Relaxed structures from a DFT study of N on O's site near the interface of SiO2 on the polar faces of GaN

They can include metastable forms and reference structures, such as a clean host or a free molecule. Learned potentials proposed many of the starting structures, and made any amorphous part.

A periodic cell (Ga79H6N76O72Si33, charge +1), relaxed in r2SCAN:
266
Lattice="11.4786 0 0 -0.4415 11.4701 0 0.483 -0.349 25.1699" pbc="T T T"
N 8.427 7.116 0.447
N 2.292 8.856 0.43
N 4.548 11.086 0.569
N 9.396 4.162 0.723
N 6.25 4.847 0.742
N 3.212 5.741 0.687
N 0.118 6.481 0.696
N 5.403 7.977 0.655
N 1.855 0.464 0.816
N 0.993 3.458 0.827
N 10.679 9.539 0.778
N 7.68 10.294 0.758
N 10.273 1.153 0.854
N 7.178 1.914 0.913
N 4.091 2.706 0.956
Ga 10.234 7.713 1.228
Ga 4.06 9.329 1.22
Ga 3.683 0.862 1.345
Ga 1.872 7.071 1.273
Ga 7.19 8.494 1.267
Ga 0.996 10.09 1.301
Ga 6.72 0.085 1.354
Ga 2.747 3.989 1.42
Ga 11.143 4.743 1.383
Ga 8.01 5.383 1.357
Ga 4.98 6.184 1.376
Ga 9.407 10.849 1.443
Ga 0.524 1.688 1.476
Ga 8.961 2.393 1.451
Ga 5.854 3.148 1.543
N 1.883 7.033 3.24
N 10.229 7.752 3.212
N 7.18 8.504 3.229
N 4.079 9.293 3.204
N 6.732 0.093 3.314
N 3.656 0.87 3.316
N 2.749 3.964 3.349
N 11.135 4.712 3.319
N 8.043 5.465 3.285
N 4.974 6.23 3.301
N 0.999 10.055 3.256
N 0.555 1.661 3.393
N 8.938 2.416 3.385
N 5.848 3.17 3.441
N 9.39 10.821 3.368
Ga 0.104 6.513 3.909
Ga 8.492 7.249 3.939
Ga 5.405 8.029 3.913
Ga 2.33 8.805 3.925
Ga 10.718 9.523 3.927
Ga 1.887 0.36 3.957
Ga 10.27 1.137 4.018
Ga 7.173 1.87 4.007
Ga 4.058 2.658 4.004
Ga 0.986 3.452 3.994
Ga 9.372 4.209 3.983
Ga 6.289 4.97 4.005
Ga 3.198 5.753 3.95
Ga 7.614 10.287 3.95
Ga 4.526 11.059 3.953
N 1.878 0.362 5.905
N 7.16 1.891 5.937
N 4.06 2.673 5.946
N 0.984 3.441 5.919
N 9.36 4.222 5.917
N 6.289 4.981 5.934
N 3.215 5.744 5.888
N 0.112 6.505 5.87
N 8.491 7.257 5.891
N 5.413 8.029 5.88
N 2.335 8.812 5.879
N 10.73 9.537 5.877
N 7.62 10.299 5.903
N 4.531 11.07 5.91
N 10.271 1.138 5.957
Ga 8.925 2.426 6.542
Ga 11.138 4.712 6.537
Ga 1.894 7.023 6.505
Ga 10.257 7.775 6.538
Ga 9.398 10.795 6.543
Ga 6.741 0.104 6.568
Ga 3.635 0.871 6.557
Ga 0.579 1.651 6.567
Ga 5.842 3.19 6.562
Ga 2.736 3.974 6.562
Ga 8.042 5.489 6.598
Ga 4.969 6.255 6.579
Ga 7.174 8.527 6.57
Ga 4.099 9.292 6.569
Ga 0.998 10.062 6.571
N 1.921 7.027 8.428
N 6.753 0.116 8.521
N 3.632 0.88 8.505
N 0.595 1.648 8.518
N 8.91 2.433 8.464
N 5.833 3.206 8.502
N 2.708 3.99 8.498
N 11.132 4.695 8.473
N 4.978 6.254 8.536
N 10.252 7.78 8.486
N 7.186 8.537 8.529
N 4.117 9.296 8.539
N 1.004 10.072 8.545
N 9.423 10.789 8.488
N 8.023 5.49 8.554
Ga 10.257 1.151 9.02
Ga 0.151 6.503 9.001
Ga 7.153 1.927 9.138
Ga 4.039 2.707 9.072
Ga 9.363 4.201 9.135
Ga 2.325 8.778 9.146
Ga 4.535 11.111 9.132
Ga 1.896 0.376 9.233
Ga 0.965 3.438 9.194
Ga 6.255 4.963 9.244
Ga 3.203 5.753 9.184
Ga 8.502 7.266 9.203
Ga 5.45 8.01 9.211
Ga 10.738 9.524 9.213
Ga 7.664 10.32 9.172
N 10.223 1.168 10.893
N 0.219 6.507 10.863
N 3.98 2.743 10.954
N 7.117 1.942 11.082
N 9.348 4.194 11.072
N 3.219 5.75 11.107
N 2.365 8.786 11.094
N 7.733 10.352 11.116
N 4.528 11.135 11.117
N 0.891 3.414 11.213
N 8.502 7.257 11.175
N 5.48 8.039 11.226
N 1.92 0.392 11.283
N 6.212 4.939 11.251
N 10.786 9.473 11.255
Ga 4.12 9.324 11.495
Ga 11.098 4.831 11.607
Ga 6.795 0.146 11.706
Ga 3.738 1.033 11.746
Ga 0.423 1.556 11.719
Ga 8.914 2.402 11.669
Ga 5.713 3.105 11.739
Ga 10.343 7.58 11.676
Ga 9.531 10.895 11.685
Ga 2.709 3.983 11.802
Ga 8.009 5.438 11.777
Ga 1.885 6.986 11.791
Ga 7.266 8.605 11.896
Ga 1.092 10.023 11.931
Ga 4.912 6.252 11.956
O 10.624 6.047 13.05
O 10.975 0.339 13.185
O 4.883 2.064 13.227
H 2.718 3.917 13.327
H 1.666 6.936 13.299
O 8.947 1.996 13.435
O 6.663 -0.151 13.452
O 8.175 5.33 13.57
O 7.414 8.943 13.687
O 1.482 9.798 13.681
O 4.838 6.368 13.779
Si 9.603 5.592 14.246
Si 9.839 0.939 14.258
Si 7.093 10.365 14.409
O 8.525 11.122 14.747
Si 4.973 2.453 14.831
O 6.075 3.665 14.883
O 3.217 8.109 14.853
Si 2.417 9.511 14.948
O 10.14 4.254 14.95
O 3.562 10.674 14.977
Si 3.963 6.694 15.099
O 2.834 5.522 15.296
O 9.65 6.838 15.281
O 3.534 2.952 15.377
O 10.596 1.694 15.472
O 0.995 3.527 15.658
O 6.128 10.26 15.722
O 5.454 1.225 15.757
Si 10.909 3.225 15.925
Si 2.497 4.07 15.925
Si 4.764 11.103 15.984
O 7.394 5.879 16.051
Si 6.792 4.351 16.169
O 1.591 9.529 16.331
Si 8.551 6.98 16.446
O 4.81 6.82 16.519
O 7.92 3.334 16.712
O 8.24 8.565 16.655
O 10.569 9.891 16.899
O 5.637 4.482 17.308
O 10.375 3.39 17.466
O 2.574 4.217 17.512
Si 0.563 9.604 17.547
Si 9.075 9.681 17.5
O 4.27 10.815 17.499
O 8.175 11.016 17.687
Si 5.291 5.982 17.846
O 9.143 6.524 17.886
Si 8.847 3.25 18.046
O 0.585 8.207 18.392
O 1.001 10.814 18.557
O 6.621 6.473 18.691
O 8.6 1.87 18.832
Si 2.766 4.929 18.927
O 4.076 5.89 18.905
Si 4.929 -0.167 19.024
Si 8.06 0.36 18.989
O 9.4 9.224 19.033
O 8.386 4.408 19.099
Si 8.153 6.015 19.067
O 6.471 0.286 19.152
O 4.037 1.164 19.291
O 1.492 5.848 19.318
Si 1.023 7.347 19.695
O 2.973 3.691 19.924
O 4.096 10.052 20.017
Si 1.268 -0.104 20.077
O 1.68 1.451 20.27
Si 3.166 2.136 20.26
O 8.218 11.155 20.348
O 2.284 8.092 20.394
Si 9.477 10.151 20.367
O 8.604 6.649 20.488
O 10.775 11.102 20.508
O 11.233 7.183 20.724
Si 2.951 9.439 20.995
O 1.786 10.557 21.102
Si 9.752 7.434 21.318
O 9.479 9.013 21.502
O 3.984 2.248 21.652
O 5.316 0.062 22.323
O 3.383 9.044 22.552
Si 4.812 1.506 22.791
O 9.611 6.886 22.876
N 6.187 8.921 23.247
O 6.05 2.271 23.55
O 4.887 4.5 23.465
O 11.08 4.645 23.536
O 2.33 5.073 23.513
O 1.185 7.671 23.451
O 7.674 8.843 23.507
O 9.748 2.268 23.603
O 6.925 6.401 23.643
O 1.044 1.155 23.696
O 8.487 4.62 23.725
O 9.764 10.603 23.741
Ga 5.56 10.652 23.72
O 4.289 6.963 23.761
Si 2.324 8.735 23.788
O 7.679 -0.056 23.898
O 3.647 1.08 23.915
Ga 0.8 5.949 23.915
Si 8.531 6.34 23.918
O 1.614 10.203 23.855
Ga 6.514 4.004 24.021
Ga 10.779 0.839 24.057
Si 9.9 3.763 24.11
Si 3.763 5.426 24.064
Si 5.782 7.502 24.064
Si 2.274 0.289 24.225
Si 8.269 10.239 24.169
H 11.119 9.294 24.93
H 1.484 3.068 24.973
H 7.625 1.515 25.057
H 4.642 2.368 25.112

A periodic cell (Ga79H6N76O72Si33, charge +1), relaxed in r2SCAN:
266
Lattice="11.4786 0 0 -0.4415 11.4701 0 0.483 -0.349 25.1699" pbc="T T T"
N 8.34 7.231 0.461
N 2.273 8.787 0.545
N 5.312 8.032 0.598
N 4.512 11.099 0.593
N 9.321 4.186 0.659
N 6.185 4.883 0.732
N 3.148 5.687 0.739
N 0.052 6.475 0.684
N 1.822 0.405 0.799
N 10.247 1.163 0.85
N 0.947 3.435 0.822
N 10.655 9.548 0.777
N 7.635 10.341 0.813
N 7.135 1.922 0.871
N 4.05 2.698 0.979
Ga 7.954 5.434 1.246
Ga 10.174 7.724 1.225
Ga 11.062 4.721 1.343
Ga 1.808 7.008 1.324
Ga 7.101 8.545 1.315
Ga 4.025 9.346 1.278
Ga 0.965 10.057 1.336
Ga 6.681 0.117 1.375
Ga 3.641 0.863 1.361
Ga 8.922 2.423 1.4
Ga 4.93 6.197 1.359
Ga 0.501 1.663 1.457
Ga 5.821 3.18 1.519
Ga 2.693 3.949 1.462
Ga 9.38 10.868 1.456
N 8.005 5.488 3.229
N 10.189 7.762 3.21
N 4.042 9.306 3.239
N 6.691 0.113 3.326
N 3.616 0.871 3.327
N 11.093 4.709 3.294
N 4.928 6.253 3.292
N 1.837 7.023 3.272
N 7.119 8.526 3.257
N 0.962 10.051 3.277
N 0.527 1.656 3.38
N 8.9 2.425 3.351
N 5.814 3.183 3.427
N 2.709 3.957 3.377
N 9.357 10.829 3.378
Ga 9.32 4.226 3.945
Ga 0.051 6.505 3.908
Ga 8.447 7.252 3.921
Ga 5.359 8.034 3.942
Ga 2.29 8.801 3.943
Ga 10.677 9.526 3.937
Ga 1.85 0.363 3.968
Ga 10.232 1.154 4.003
Ga 7.142 1.893 3.998
Ga 4.032 2.661 4.007
Ga 0.937 3.451 3.99
Ga 6.263 4.99 3.971
Ga 3.165 5.749 3.958
Ga 7.576 10.307 3.959
Ga 4.491 11.074 3.973
N 1.849 0.367 5.914
N 10.241 1.148 5.946
N 7.132 1.902 5.93
N 4.034 2.677 5.949
N 0.95 3.445 5.916
N 9.325 4.231 5.891
N 6.259 4.992 5.913
N 3.187 5.747 5.894
N 0.078 6.509 5.87
N 8.459 7.267 5.88
N 5.38 8.036 5.898
N 2.305 8.816 5.892
N 10.7 9.544 5.884
N 7.589 10.311 5.91
N 4.501 11.078 5.925
Ga 8.897 2.439 6.529
Ga 11.101 4.715 6.525
Ga 1.864 7.024 6.504
Ga 10.223 7.78 6.534
Ga 9.37 10.807 6.54
Ga 6.714 0.118 6.57
Ga 3.606 0.879 6.564
Ga 0.547 1.657 6.564
Ga 5.817 3.203 6.552
Ga 2.705 3.977 6.558
Ga 8.011 5.497 6.581
Ga 4.942 6.256 6.58
Ga 7.146 8.536 6.568
Ga 4.068 9.299 6.581
Ga 0.968 10.067 6.576
N 1.902 7.034 8.427
N 6.732 0.125 8.524
N 3.611 0.886 8.512
N 0.573 1.653 8.515
N 8.889 2.442 8.454
N 5.813 3.214 8.495
N 2.686 3.995 8.496
N 11.108 4.701 8.464
N 8.002 5.498 8.54
N 4.958 6.259 8.538
N 10.23 7.788 8.483
N 7.165 8.545 8.527
N 4.094 9.304 8.55
N 0.983 10.077 8.549
N 9.402 10.797 8.487
Ga 10.235 1.16 9.013
Ga 0.13 6.508 8.988
Ga 7.134 1.937 9.133
Ga 4.02 2.715 9.069
Ga 9.34 4.209 9.124
Ga 4.515 11.118 9.137
Ga 1.873 0.383 9.232
Ga 0.943 3.444 9.185
Ga 6.239 4.968 9.235
Ga 3.182 5.758 9.183
Ga 8.48 7.272 9.195
Ga 5.431 8.017 9.208
Ga 2.301 8.784 9.151
Ga 10.717 9.531 9.211
Ga 7.643 10.328 9.168
N 0.21 6.516 10.847
N 10.209 1.176 10.887
N 3.97 2.75 10.954
N 7.106 1.949 11.08
N 9.335 4.202 11.062
N 3.207 5.756 11.11
N 2.348 8.795 11.1
N 7.72 10.359 11.113
N 4.517 11.14 11.128
N 0.879 3.421 11.204
N 6.205 4.942 11.239
N 8.488 7.264 11.168
N 5.469 8.047 11.224
N 1.907 0.398 11.28
N 10.777 9.482 11.261
Ga 4.105 9.326 11.497
Ga 11.088 4.838 11.586
Ga 6.785 0.154 11.706
Ga 3.722 1.039 11.735
Ga 0.411 1.565 11.715
Ga 8.903 2.412 11.662
Ga 5.703 3.114 11.737
Ga 10.332 7.587 11.662
Ga 9.52 10.903 11.675
Ga 2.695 3.986 11.799
Ga 7.999 5.446 11.769
Ga 1.869 6.992 11.787
Ga 4.911 6.256 11.94
Ga 7.257 8.612 11.892
Ga 1.084 10.034 11.946
O 10.622 6.064 13.023
O 10.999 0.365 13.171
O 4.885 2.09 13.233
H 2.699 3.901 13.323
H 1.642 6.952 13.295
O 8.962 2.014 13.431
O 6.687 -0.127 13.458
O 8.178 5.344 13.564
O 7.425 8.956 13.683
O 1.516 9.838 13.7
O 4.906 6.347 13.764
Si 9.864 0.96 14.244
Si 9.614 5.603 14.221
Si 7.126 10.384 14.402
O 8.566 11.13 14.726
Si 5 2.487 14.83
O 3.314 8.142 14.758
O 6.112 3.69 14.864
O 10.166 4.263 14.904
Si 2.48 9.519 14.938
O 3.6 10.704 15.001
Si 4.015 6.712 15.06
O 2.856 5.567 15.235
O 9.685 6.847 15.258
O 3.579 3.006 15.41
O 10.623 1.713 15.459
O 1.03 3.546 15.596
O 6.181 10.294 15.731
O 5.486 1.261 15.759
Si 10.947 3.25 15.884
Si 2.512 4.128 15.888
O 7.422 5.915 16.039
Si 4.817 11.138 15.985
Si 6.832 4.379 16.144
Si 8.597 6.999 16.428
O 1.708 9.441 16.355
O 4.831 6.837 16.5
O 7.969 3.367 16.678
O 8.328 8.591 16.651
O 10.707 9.842 16.931
O 5.677 4.503 17.288
O 10.429 3.445 17.426
O 2.514 4.354 17.468
Si 9.197 9.671 17.507
O 4.351 10.849 17.511
Si 0.696 9.542 17.582
O 8.339 11.033 17.671
Si 5.331 6.002 17.823
O 9.189 6.53 17.861
Si 8.904 3.287 18.006
O 0.718 8.162 18.458
O 1.164 10.738 18.6
O 6.662 6.498 18.668
O 8.694 1.9 18.784
Si 2.816 4.936 18.917
O 4.121 5.905 18.89
Si 5.09 -0.184 19.03
Si 8.218 0.38 18.966
Si 8.194 6.027 19.041
O 9.497 9.213 19.044
O 6.632 0.248 19.14
O 8.418 4.422 19.067
O 4.187 1.107 19.398
O 1.573 5.821 19.467
O 3.072 3.628 19.798
Si 1.106 7.328 19.792
O 4.319 9.96 19.977
Si 1.435 -0.179 20.12
O 8.862 -0.243 20.326
O 1.78 1.393 20.267
Si 3.249 2.112 20.267
O 8.663 6.656 20.449
Si 9.593 10.127 20.386
O 2.392 8.071 20.495
O 10.976 10.937 20.592
O 11.294 7.217 20.797
Si 3.166 9.409 20.945
O 2.049 10.549 21.13
Si 9.776 7.418 21.335
O 9.453 8.994 21.517
O 3.962 2.337 21.695
O 5.227 0.102 22.311
O 3.725 8.869 22.556
Si 4.761 1.545 22.823
O 9.565 6.857 22.873
N 5.162 8.934 23.072
O 1.335 7.563 23.429
O 4.886 4.563 23.49
O 10.97 4.641 23.468
O 1.043 0.878 23.597
O 9.781 2.226 23.577
O 5.981 2.269 23.611
O 8.306 4.422 23.601
O 2.236 4.87 23.603
O 6.795 6.523 23.58
Ga 5.434 10.693 23.748
O 7.614 -0.288 23.772
O 7.888 8.632 23.768
O 2.005 10.069 23.808
O 9.747 10.581 23.784
O 3.605 1.111 23.943
Ga 0.732 5.866 23.905
O 4.013 6.905 23.866
Si 8.348 7.06 23.91
Si 2.509 8.514 23.919
Si 9.742 3.77 24.003
Ga 6.551 4.025 23.964
Si 5.549 7.521 24.008
Ga 10.779 0.817 24.053
Si 3.658 5.297 24.133
Si 2.321 0.167 24.206
Si 8.279 10.139 24.217
H 11.086 9.318 24.931
H 7.561 1.55 25.016
H 1.478 3.078 24.968
H 4.605 2.372 25.135

A periodic cell (Ga79H6N76O72Si33, charge +2, net moment 1 μB), relaxed in r2SCAN:
266
Lattice="11.4786 0 0 -0.4415 11.4701 0 0.483 -0.349 25.1699" pbc="T T T"
N 8.43 7.108 0.435
N 2.3 8.856 0.417
N 5.407 7.98 0.644
N 4.558 11.092 0.583
N 9.401 4.158 0.711
N 6.256 4.84 0.727
N 3.221 5.738 0.664
N 0.128 6.473 0.682
N 7.677 10.291 0.697
N 1.859 0.458 0.807
N 10.277 1.148 0.831
N 0.997 3.452 0.818
N 10.681 9.531 0.761
N 7.185 1.911 0.919
N 4.095 2.704 0.945
Ga 10.248 7.705 1.228
Ga 4.045 9.328 1.236
Ga 1.876 7.065 1.269
Ga 7.209 8.486 1.272
Ga 0.997 10.085 1.301
Ga 6.734 0.088 1.391
Ga 3.67 0.873 1.366
Ga 2.747 3.984 1.418
Ga 11.149 4.739 1.382
Ga 8.017 5.373 1.362
Ga 4.978 6.158 1.384
Ga 9.419 10.844 1.431
Ga 0.528 1.684 1.476
Ga 8.973 2.392 1.454
Ga 5.855 3.144 1.552
N 1.89 7.029 3.229
N 10.234 7.747 3.203
N 7.187 8.505 3.214
N 4.084 9.293 3.197
N 1.002 10.051 3.248
N 6.74 0.087 3.321
N 3.661 0.867 3.317
N 2.754 3.962 3.341
N 11.14 4.708 3.312
N 8.047 5.46 3.28
N 4.98 6.228 3.294
N 9.39 10.817 3.348
N 0.559 1.656 3.385
N 8.945 2.412 3.379
N 5.852 3.168 3.44
Ga 0.11 6.508 3.912
Ga 8.5 7.244 3.941
Ga 5.411 8.027 3.918
Ga 2.33 8.8 3.93
Ga 10.721 9.52 3.928
Ga 1.887 0.356 3.965
Ga 10.275 1.133 4.022
Ga 7.181 1.873 4.018
Ga 4.061 2.659 4.014
Ga 0.99 3.448 3.997
Ga 9.38 4.206 3.989
Ga 6.296 4.967 4.013
Ga 3.199 5.749 3.956
Ga 7.625 10.282 3.963
Ga 4.528 11.058 3.967
N 1.881 0.359 5.904
N 7.164 1.889 5.937
N 4.063 2.67 5.946
N 0.988 3.438 5.915
N 9.364 4.219 5.915
N 6.293 4.979 5.934
N 3.219 5.741 5.885
N 0.117 6.503 5.865
N 8.495 7.255 5.884
N 5.418 8.027 5.873
N 2.34 8.809 5.875
N 10.733 9.535 5.87
N 7.625 10.296 5.902
N 4.535 11.068 5.91
N 10.274 1.133 5.952
Ga 8.93 2.424 6.549
Ga 11.143 4.709 6.543
Ga 1.898 7.02 6.51
Ga 10.261 7.772 6.541
Ga 6.745 0.102 6.577
Ga 3.637 0.869 6.566
Ga 0.583 1.649 6.574
Ga 5.846 3.189 6.571
Ga 2.738 3.972 6.569
Ga 8.046 5.487 6.605
Ga 4.972 6.252 6.586
Ga 7.178 8.524 6.577
Ga 4.102 9.289 6.576
Ga 1.001 10.059 6.577
Ga 9.404 10.792 6.552
N 1.923 7.025 8.428
N 6.756 0.114 8.521
N 3.635 0.878 8.506
N 0.598 1.646 8.519
N 8.913 2.43 8.465
N 5.836 3.204 8.504
N 2.71 3.988 8.499
N 11.135 4.693 8.473
N 4.981 6.252 8.536
N 10.255 7.778 8.483
N 7.189 8.535 8.528
N 4.12 9.293 8.537
N 1.007 10.069 8.544
N 9.427 10.786 8.489
N 8.026 5.487 8.554
Ga 10.261 1.149 9.027
Ga 0.153 6.5 9.007
Ga 7.156 1.925 9.145
Ga 4.041 2.705 9.078
Ga 9.366 4.199 9.142
Ga 4.537 11.108 9.139
Ga 1.898 0.375 9.241
Ga 0.967 3.436 9.203
Ga 3.206 5.751 9.19
Ga 8.505 7.263 9.208
Ga 5.453 8.009 9.217
Ga 2.328 8.776 9.152
Ga 10.741 9.521 9.22
Ga 7.667 10.318 9.178
Ga 6.257 4.962 9.251
N 10.225 1.166 10.897
N 0.221 6.506 10.866
N 3.981 2.741 10.957
N 7.118 1.94 11.086
N 9.349 4.192 11.076
N 3.22 5.748 11.109
N 2.368 8.785 11.096
N 7.736 10.35 11.118
N 4.53 11.134 11.119
N 0.892 3.412 11.217
N 8.504 7.255 11.175
N 5.482 8.038 11.226
N 1.922 0.391 11.284
N 6.212 4.938 11.254
N 10.787 9.471 11.254
Ga 4.122 9.323 11.503
Ga 11.1 4.83 11.615
Ga 6.798 0.144 11.711
Ga 0.424 1.553 11.728
Ga 8.916 2.4 11.675
Ga 5.714 3.104 11.745
Ga 10.345 7.577 11.683
Ga 9.533 10.892 11.691
Ga 3.741 1.032 11.755
Ga 2.711 3.981 11.807
Ga 8.01 5.437 11.782
Ga 1.888 6.984 11.795
Ga 7.269 8.602 11.899
Ga 1.092 10.021 11.932
Ga 4.913 6.252 11.961
O 10.621 6.051 13.054
O 10.975 0.336 13.189
O 4.88 2.059 13.229
H 2.723 3.913 13.331
H 1.668 6.934 13.303
O 8.943 1.988 13.438
O 6.661 -0.161 13.454
O 8.171 5.335 13.575
O 7.42 8.936 13.688
O 1.478 9.794 13.68
O 4.834 6.383 13.781
Si 9.837 0.934 14.263
Si 9.601 5.591 14.25
Si 7.095 10.357 14.411
Si 4.968 2.449 14.834
O 8.525 11.115 14.752
O 6.066 3.665 14.886
O 10.136 4.248 14.944
O 3.2 8.105 14.873
Si 2.411 9.514 14.949
O 3.565 10.67 14.967
Si 3.957 6.694 15.103
O 2.835 5.515 15.29
O 9.649 6.832 15.293
O 3.53 2.943 15.385
O 10.592 1.69 15.477
O 0.991 3.523 15.655
O 6.128 10.251 15.723
O 5.455 1.22 15.757
Si 10.905 3.222 15.923
Si 2.492 4.066 15.922
Si 4.766 11.098 15.975
O 7.39 5.873 16.062
Si 6.784 4.345 16.174
O 1.584 9.56 16.331
O 4.804 6.816 16.524
Si 8.546 6.974 16.452
O 7.912 3.326 16.714
O 8.23 8.558 16.663
O 10.553 9.895 16.899
O 5.631 4.477 17.316
O 10.37 3.392 17.464
O 2.56 4.226 17.51
Si 0.55 9.612 17.539
Si 9.062 9.678 17.501
O 4.268 10.811 17.492
O 8.155 11.006 17.696
Si 5.282 5.977 17.848
O 9.135 6.525 17.898
Si 8.844 3.246 18.043
O 0.582 8.21 18.377
O 0.975 10.811 18.57
O 6.61 6.467 18.705
O 8.604 1.866 18.834
Si 2.752 4.938 18.922
O 4.067 5.891 18.91
Si 4.918 -0.159 19.009
Si 8.045 0.365 18.988
O 9.397 9.225 19.039
O 8.379 4.399 19.102
Si 8.142 6.004 19.068
O 6.454 0.307 19.159
O 4.007 1.162 19.278
O 1.482 5.859 19.33
Si 1.015 7.361 19.684
O 2.949 3.697 19.923
O 4.094 10.064 20.018
Si 1.247 -0.103 20.083
Si 3.131 2.139 20.234
O 1.645 1.458 20.264
O 2.268 8.111 20.398
Si 9.455 10.152 20.369
O 8.197 11.156 20.353
O 8.591 6.631 20.499
O 10.764 11.081 20.546
O 11.221 7.221 20.718
Si 2.941 9.457 20.986
O 1.789 10.583 21.112
Si 9.737 7.439 21.304
O 9.405 9.009 21.511
O 3.95 2.238 21.635
O 5.337 0.051 22.31
O 3.391 9.059 22.551
Si 4.789 1.497 22.75
O 9.617 6.91 22.879
O 4.937 4.536 23.439
O 1.202 7.658 23.439
O 7.583 8.962 23.415
O 6.02 2.248 23.538
O 11.064 4.665 23.524
O 2.342 5.051 23.494
N 6.234 8.998 23.456
O 9.755 2.272 23.583
O 6.977 6.476 23.583
O 1.074 1.173 23.681
O 8.478 4.607 23.712
O 4.297 6.96 23.723
O 9.769 10.643 23.68
Si 2.321 8.738 23.774
O 1.59 10.195 23.849
Ga 5.521 10.81 23.821
O 7.678 0.023 23.87
O 3.668 1.036 23.903
Ga 0.814 5.94 23.903
Si 8.568 6.308 23.912
Ga 10.815 0.869 24.037
Ga 6.521 3.952 24.023
Si 3.771 5.408 24.045
Si 9.906 3.76 24.102
Si 5.778 7.426 24.095
Si 2.277 0.277 24.218
Si 8.288 10.351 24.151
H 11.135 9.276 24.912
H 1.49 3.059 24.965
H 7.639 1.512 25.064
H 4.645 2.352 25.101
